DFT results

bare TiN(100), reaction [C8H17O3P]H* + MoO2Cl2 → [C8H17O3P]MoOCl2(OH)* at a full inhibitor layer of octylphosphonic acid (bound by OctPO3H2 → PC8H18O3* + ½ H2; 5.0 per nm²), 1.78 nm² cell, gas at 10 Pa
functional: transition-state theory on rev-vdW-DF2//r²SCAN+rVV10
remark: not checked against measurements; from a constrained structure, not a true saddle; the top may be a constrained point on the way into the layer; the top may be too high; with estimated vibrations
Arrhenius activation energy of the reaction from the adsorbed state at 400 °C: 0.62 eV
log10(k/s⁻¹) from the adsorbed state at 400 °C: 7.3
log10 kr (reverse reaction, kr in s⁻¹) at 400 °C: 3.0
log10(forward TOF / s⁻¹) at 400 °C, without the back reaction: -3.7

amorphous HfO₂ surface bearing 6.7 OH groups per nm², reaction O-H* + GaCl3 → O-GaCl2* + HCl, 1.19 nm² supercell, gas pressure 10 Pa
functional: transition-state theory on rev-vdW-DF2//r²SCAN+rVV10
remark: this method missed its lab check on sticking probabilities; a lower path may exist; an upper limit; includes a surface proton's move; one patch of a glass that a learned potential made; the products lie above the transition state; the saddle covers only an earlier part of the step; with estimated vibrations
Arrhenius activation energy of the reaction from the adsorbed state at 250 °C: 1.15 eV
log10(k/s⁻¹) from the adsorbed state at 250 °C: 1.1

Si-H-terminated α-cristobalite SiO₂(101) (4.9 groups/nm²), reaction Si-H* + Hf(MeCp)2Me(OMe) → Si-OMe* + HfH(MeCp)2Me (Hf(MeCp)2Me(OMe) = methoxo(methyl)bis(methylcyclopentadienyl)hafnium), 1.63 nm² supercell, gas pressure 10 Pa
functional: transition-state theory on r²SCAN+rVV10
remark: this method missed its lab check on sticking probabilities; a lower path may exist
Arrhenius activation energy of the reaction from the adsorbed state at 250 °C: 1.11 eV
log10(ν / s⁻¹) of the reaction out of the adsorbed state at 250 °C: 10.0
log10(k/s⁻¹) from the adsorbed state at 250 °C: -0.7
log10 kr (reverse reaction, kr in s⁻¹) at 250 °C: 3.0
log10 of the reaction probability at 250 °C: -14.1

pristine W(110), reaction [C5H7O2]* + WF6 → F* + [C5H7O2]WF5* at a full inhibitor layer of acetylacetone (enol) (bound by Hacac → C5H7O2* + ½ H2; 2.7 per nm²), 1.48 nm² supercell, gas pressure 10 Pa
functional: transition-state theory on rev-vdW-DF2//r²SCAN+rVV10
remark: not checked against measurements; the adsorbed precursor is ionized, so this holds only at about one per cell; with estimated vibrations
Arrhenius activation energy of the reaction from the adsorbed state at 400 °C: 1.66 eV
log10(k/s⁻¹) from the adsorbed state at 400 °C: -1.4
log10(forward TOF / s⁻¹) at 400 °C, without the back reaction: -9.0